[r2SCAN+rVV10] amorphous form of ZrF₄, reaction Zr* + 4 F* + 4 SiI4(g) → Zr vacancy + ZrI4(g) + 4 SiFI3(g) at a top Zr atom (originally bonded to 6 F), 1.39 nm² surface cell (remark: this method missed its lab check on which materials etch; one site of one small amorphous model): ΔE_rxn per atom removed (overall reaction) = 1.83 eV
[HSE06-D3(BJ)//r2SCAN+rVV10] CoCl₂(101̄4) with an extra CoCl₂ formula unit, reaction Co* + 2 Cl* + H(Me2amd)(g) → CoCl(Me2amd)(g) + HCl(g) (Me2amd = N,N'-dimethylacetamidinate) at the added Co atom (originally bonded to 4 Cl), 1.49 nm² surface cell (remark: r2SCAN+rVV10 missed its lab check on which materials etch): ΔE_rxn per atom removed (overall reaction) = 1.54 eV
[rev-vdW-DF2//r2SCAN+rVV10] α-AlF3(01-12) at its sixfold site, reaction Al* + 3 F* + CF3COOH(g) → Al vacancy + AlF2(CF3COO)(g) + HF(g) at a top Al atom (originally bonded to 6 F), 1.92 nm² cell (remark: r2SCAN+rVV10 missed its lab check on which materials etch): ΔE_rxn per atom removed (overall reaction) = 4.66 eV
[RPBE//r2SCAN+rVV10] fluorinated anatase TiO2(101), with 10.3 F per nm², reaction Ti* + 4 F* + HNMe2(g) → Ti vacancy + TiF3(NMe2)(g) + HF(g) at a top Ti atom (originally bonded to 4 O and 2 F), 1.16 nm² cell (remark: r2SCAN+rVV10 missed its lab check on which materials etch): ΔE_rxn per atom removed (overall reaction) = 2.07 eV
[ωB97M-V//r2SCAN+rVV10] β-ZrF₄(100) with one additional formula unit of ZrF₄, reaction Zr* + 4 F* + 3 Si(CH3)3(OCH3)(g) → ZrF(OCH3)3(g) + 3 SiF(CH3)3(g) at the added Zr atom (originally bonded to 6 F), 1.54 nm² surface cell (remark: r2SCAN+rVV10 missed its lab check on which materials etch): ΔE_rxn per atom removed (overall reaction) = 1.78 eV
[HSE06-D3(BJ)//r2SCAN+rVV10] CuCl(110) facet, reaction Cu* + Cl* + CH4(g) → Cu vacancy + Cu(CH3)(g) + HCl(g) at a top Cu atom (originally bonded to 3 Cl), 1.60 nm² surface cell (remark: r2SCAN+rVV10 missed its lab check on which materials etch; the whole slab distorted, so it may not be the real surface): ΔE_rxn per atom removed (overall reaction) = 4.44 eV
[RPBE//r2SCAN+rVV10] GaF3(01-12) at its sixfold site, reaction Ga* + 3 F* + 3 HBr(g) → Ga vacancy + GaBr3(g) + 3 HF(g) at a top Ga atom (originally bonded to 6 F), 2.01 nm² cell (remark: r2SCAN+rVV10 missed its lab check on which materials etch): ΔE_rxn per atom removed (overall reaction) = 0.55 eV
[ωB97M-V//r2SCAN+rVV10] fluorinated (1̄11) surface of monoclinic HfO₂ with 18.3 F atoms per nm², reaction Hf* + 4 F* + 4 SiCl4(g) → Hf vacancy + HfCl4(g) + 4 SiFCl3(g) at a top Hf atom (originally bonded to 6 F; already out on the surface, 6.3 Å from its lattice site), 1.31 nm² cell of a rebuilt version of the surface (remark: r2SCAN+rVV10 missed its lab check on which materials etch; the surface has many rebuilt forms, and lower ones may exist; the surface is metastable, as it has a lower form): ΔE_rxn per atom removed (overall reaction) = 1.26 eV
[RPBE//r2SCAN+rVV10] bulk ScF3 in Pm-3m, etch reaction ScF3(s) + 3 Hdmae(g) → Sc(dmae)3(g) + 3 HF(g) (dmae = 2-dimethylaminoethoxide) (remark: only r2SCAN+rVV10 has a lab check's verdict): ΔE_rxn per atom removed (overall reaction) = 3.79 eV
[ωB97M-V//r2SCAN+rVV10] bulk PbF2 in Fm-3m, etch reaction PbF2(s) + 2 NH3(g) → PbF2(NH3)2(g) (remark: only r2SCAN+rVV10 has a lab check's verdict): ΔE_rxn per atom removed (overall reaction) = 0.96 eV
[RPBE//r2SCAN+rVV10] F-covered bixbyite In₂O₃(111) with 3.4 F atoms per nm², reaction In* + 3 F* + 2 Hdmae(g) → In vacancy + InF(dmae)2(g) + 2 HF(g) (dmae = 2-dimethylaminoethoxide) at a top In atom (originally bonded to 3 O and 3 F), 1.78 nm² surface cell (remark: r2SCAN+rVV10 missed its lab check on which materials etch): ΔE_rxn per atom removed (overall reaction) = 3.42 eV
[r2SCAN+rVV10] bulk solid NiF₂ in P42/mnm, etch reaction NiF2(s) + 2 CH3OH(g) → Ni(OCH3)2(g) + 2 HF(g): ΔE_rxn per atom removed (overall reaction) = 3.80 eV
[r2SCAN+rVV10] α-PdCl2(110), reaction Pd* + 2 Cl* + NMe3(g) → Pd vacancy + PdCl2(NMe3)(g) at a top Pd atom (originally bonded to 4 Cl), 1.55 nm² cell (remark: not checked against measurements): ΔE_rxn per atom removed (overall reaction) = 3.38 eV
[HSE06-D3(BJ)//r2SCAN+rVV10] bulk solid Cu₂O in Pn-3m, etch reaction 1/2 Cu2O(s) + HCl(g) + 2 NH3(g) → CuCl(NH3)2(g) + 0.5 H2O(g) (remark: only r2SCAN+rVV10 has a lab check's verdict): ΔE_rxn per atom removed (overall reaction) = -0.49 eV
[rev-vdW-DF2//r2SCAN+rVV10] bare bixbyite Y2O3(111), reaction Y* + 3 HCl(g) + 2 PMe3(g) → Y vacancy holding 3 H + YCl3(PMe3)2(g) at a top Y atom (originally bonded to 5 O), 1.94 nm² cell (remark: not checked against measurements): ΔE_rxn per atom removed (overall reaction) = -2.50 eV
[r2SCAN+rVV10] MnCl₂(101̄4) facet, reaction Mn* + 2 Cl* + CH3COOH(g) → Mn vacancy + MnCl(CH3COO)(g) + HCl(g) at a top Mn atom (originally bonded to 5 Cl), 1.58 nm² surface cell (remark: this method missed its lab check on which materials etch): ΔE_rxn per atom removed (overall reaction) = 2.97 eV
[r2SCAN+rVV10] (100) face of ZnCl₂ in the δ phase, reaction Zn* + 2 Cl* + SMe2(g) → Zn vacancy + ZnCl2(SMe2)(g) at a top Zn atom (originally bonded to 4 Cl), 1.82 nm² surface cell (remark: not checked against measurements): ΔE_rxn per atom removed (overall reaction) = 1.70 eV
[HSE06-D3(BJ)//r2SCAN+rVV10] chlorinated monoclinic HfO2(-111), with 9.2 Cl per nm², reaction Hf* + 4 Cl* + 2 SMe2(g) → Hf vacancy + HfCl4(SMe2)2(g) at a top Hf atom (originally bonded to 4 O and 3 Cl), 1.31 nm² cell (remark: not checked against measurements; includes the strain of a crowded layer; may include a rearrangement of the surface): ΔE_rxn per atom removed (overall reaction) = 0.22 eV
[rev-vdW-DF2//r2SCAN+rVV10] amorphous form of HfOF₂, reaction Hf* + 4 F* + 2 pyridine(g) → Hf vacancy + HfF4(py)2(g) (py = pyridine) at a top Hf atom (originally bonded to 6 F), 1.39 nm² surface cell (remark: not checked against measurements; one site of one small amorphous model): ΔE_rxn per atom removed (overall reaction) = 0.25 eV
[ωB97M-V//r2SCAN+rVV10] HfF₄(100) with an extra HfF₄ formula unit, reaction Hf* + 4 F* + Ga(NMe2)3(g) → HfF3(NMe2)(g) + GaF(NMe2)2(g) at the added Hf atom (originally bonded to 6 F), 1.52 nm² surface cell (remark: r2SCAN+rVV10 missed its lab check on which materials etch): ΔE_rxn per atom removed (overall reaction) = 2.56 eV
[RPBE//r2SCAN+rVV10] LaF₃(0001) facet, reaction La* + 3 F* + 2 PEt3(g) → La vacancy + LaF3(PEt3)2(g) at a top La atom (originally bonded to 9 F), 1.33 nm² surface cell (remark: not checked against measurements): ΔE_rxn per atom removed (overall reaction) = 2.21 eV
[r2SCAN+rVV10] Ni(111) (one adatom), reaction Ni* + 4 PF3(g) → Ni(PF3)4(g) at the added Ni atom (originally bonded to 3 Ni), 1.30 nm² surface cell (remark: not checked against measurements): ΔE_rxn per atom removed (overall reaction) = -3.97 eV
[RPBE//r2SCAN+rVV10] fluorinated rutile SnO2(110), with 9.3 F per nm², reaction Sn* + 4 F* + 3 SiI4(g) → Sn vacancy + SnFI3(g) + 3 SiFI3(g) at a top Sn atom (originally bonded to 5 O and 1 F), 1.29 nm² cell (remark: r2SCAN+rVV10 missed its lab check on which materials etch; sensitive to the slab's thickness): ΔE_rxn per atom removed (overall reaction) = -0.68 eV
[r2SCAN+rVV10] adsorbate-free α-Al₂O₃(0001), reaction Al* + 3 HCl(g) + NMe3(g) → Al vacancy holding 3 H + AlCl3(NMe3)(g) at a top Al atom (originally bonded to 3 O), 1.37 nm² surface cell (remark: not checked against measurements): ΔE_rxn per atom removed (overall reaction) = -3.34 eV
[RPBE//r2SCAN+rVV10] SnF4(001), reaction Sn* + 4 F* + NMe3(g) → Sn vacancy + SnF4(NMe3)(g) at a top Sn atom (originally bonded to 6 F), 1.65 nm² cell (remark: not checked against measurements): ΔE_rxn per atom removed (overall reaction) = 0.57 eV
[ωB97M-V//r2SCAN+rVV10] bulk solid CuBr in F-43m, etch reaction CuBr(s) + 2 PMe3(g) → CuBr(PMe3)2(g) (remark: only r2SCAN+rVV10 has a lab check's verdict): ΔE_rxn per atom removed (overall reaction) = -0.65 eV
[ωB97M-V//r2SCAN+rVV10] bulk MgCl2 in R-3m, etch reaction MgCl2(s) + 2 CH3SH(g) → Mg(SCH3)2(g) + 2 HCl(g) (remark: only r2SCAN+rVV10 has a lab check's verdict): ΔE_rxn per atom removed (overall reaction) = 4.53 eV
[RPBE//r2SCAN+rVV10] bulk solid LaCl₃ in P63/m, etch reaction LaCl3(s) + HCOOH(g) → LaCl2(HCOO)(g) + HCl(g) (remark: only r2SCAN+rVV10 has a lab check's verdict): ΔE_rxn per atom removed (overall reaction) = 1.37 eV
[rev-vdW-DF2//r2SCAN+rVV10] bulk InF3 in R-3c, etch reaction InF3(s) + 3 Hdmae(g) → In(dmae)3(g) + 3 HF(g) (dmae = 2-dimethylaminoethoxide) (remark: only r2SCAN+rVV10 has a lab check's verdict): ΔE_rxn per atom removed (overall reaction) = 2.20 eV
[RPBE//r2SCAN+rVV10] 5-coordinated surface site of CrF₃ (011̄2), reaction Cr* + 3 F* + Hacac(g) → Cr vacancy + CrF2(acac)(g) + HF(g) at a top Cr atom (originally bonded to 5 F), 1.27 nm² surface cell (remark: r2SCAN+rVV10 missed its lab check on which materials etch; includes a rearrangement of the surface): ΔE_rxn per atom removed (overall reaction) = 2.83 eV
[HSE06-D3(BJ)//r2SCAN+rVV10] bare MgO(100), reaction Mg* + 2 HCl(g) + DME(g) → Mg vacancy holding 2 H + MgCl2(DME)(g) (DME = 1,2-dimethoxyethane) at a top Mg atom (originally bonded to 5 O), 1.41 nm² cell (remark: not checked against measurements): ΔE_rxn per atom removed (overall reaction) = -0.52 eV